DFT results

gas-phase dissociative electron attachment e⁻ + VO(OMe)2 → VO(OMe) + OCH3⁻ by r2SCAN-D4//ωB97X-D3(BJ) (remark: not checked against measurements) -> thermochemical threshold energy at 0 K 3.23 eV
(110) 180° domain wall decorated with a lead vacancy in tetragonal PbTiO3, a and b locked to those of SrTiO3, defect with q = -2 at (0, 0, 0) (non-polar parent cell, fractional), A_wall = 91 Å² per defect by r2SCAN+rVV10 (remark: not checked against measurements) -> barrier for the same area of wall without the defect 0.339 eV